Computed values

With r2SCAN, we obtain for CaIrGe2 in Cmcm a formation energy of -0.65 eV per atom.